Calculated properties

* LaY2Te4 (001) (Cmcm, No. 63): r2SCAN+rVV10 specific surface energy 0.55 J m⁻²